Compound, System, Functional, Remark, Result
(111)-oriented TiN with one NH on every N site of the next growth layer, "surface Ti atom (bonded to 3 N, and to 2 O of the adsorbate; 0.9 Å above the adsorbate-free surface's top heavy atom) beside intact adsorbed RuO4, adsorption density 1.08 nm⁻²", PBEsol ΔSCF on r²SCAN+rVV10 geometries, "its lab check passed, but had no case like this; an idealized termination; a bond of the surface opens", Ti 2p3/2 relative binding energy (substrate line set to zero) 0.73 eV
"hydroxylated monoclinic HfO2(001), with 7.6 bridging OH per nm²", "surface Hf atom (bonded to 6 O, and to Cl of the adsorbate; 1.1 Å below the adsorbate-free surface's top heavy atom; one of 2 alike) beside intact adsorbed HfCl4, coverage 0.95 per nm²", r²SCAN+rVV10, "partly dissociated, with a bond stretched by over 18%", min. Hf-O bond distance 1.95 Å; maximum Hf–O bond length 2.30 Å; hafnium–chlorine bond distance to the adsorbate 2.66 Å
CH2 adsorbed on Si-terminated tetragonal WSi2(112) precovered with 4.8 CH3 per nm², 1.24 nm² cell, r²SCAN+rVV10//rev-vdW-DF2, the same calculation in rev-vdW-DF2 missed its lab check on clean surfaces; the surface itself rearranges, change in E_ads with respect to the pristine surface (positive = less strongly bound) 0.42 eV
sinoite (Si₂N₂O), "C–P defect pair (CN–PSi), charge -1, spin 1/2, about C1 symmetry, nucleus: C with 1 P at 1.71 Å and 2 Si at 1.77 Å, part of the defect, 1.71 Å from the atom with the most spin", r²SCAN on HSE06 geometries, this charge is never the stable one; in a test radical the isotropic part was over 25% off the all-electron value, A_iso(¹³C) 6.11 MHz; ¹³C anisotropic hyperfine parameter b (A∥ = a + 2b) 1.60 MHz
"H-adsorbed Au(100) (θ = 5.9 H/nm², initially adsorbate-free surface)", cell area 1.34 nm², r²SCAN+rVV10, -, number of cleaved back bonds in the supercell 0
"bare NiSi (010) substrate (Pnma axes, b < a, c)", "surface Si atom (bonded to 4 Ni and Si, and to In of the adsorbate; level with the adsorbate-free surface's top heavy atom) beside intact adsorbed InCl3, adsorption density 0.89 nm⁻²", r²SCAN+rVV10, "the thin slab distorts; the surface is metastable, as it has a lower form; partly dissociated, with a bond stretched by over 18%; at best metastable, as a reacted form is lower", min. Si-Ni bond distance 2.23 Å; maximum Si–Ni bond length 2.40 Å; bond length d(Si-Si) 2.45 Å; silicon–indium bond distance to the adsorbate 2.65 Å
"hydroxylated bixbyite In2O3(111), with 3.4 bridging OH per nm²", "reaction O-H* + AlCl3 → O-AlCl2* + HCl (first ligand exchange), 1.78 nm² cell", HSE06-D3(BJ)//r²SCAN+rVV10, r2SCAN+rVV10 missed its lab check on barriers; the saddle may be that of another motion, "forward activation energy, maximum minimum-to-transition-state rise 1.10 eV; apparent barrier referenced to separated reactants -2.28 eV; backward barrier from an intermediate 0.35 eV; effective energy barrier including the desorption step (largest climb from any state to any later state) 1.45 eV"
a-SiO₂ (4.1 OH/nm²), "reaction O-H* + O-P(NMe2)2* → (O)2P(NMe2)* + HNMe2 (later ligand exchange; following O-H* + P(NMe2)3 → O-P(NMe2)2* + HNMe2; the grafted P is bonded to one O of the surface), simulation cell of area 1.45 nm²", r²SCAN+rVV10, one patch of a glass that a learned potential made, "zero-point correction to the activation barrier -0.01 eV; ZPE correction to the reaction energy, to the separated products -0.03 eV"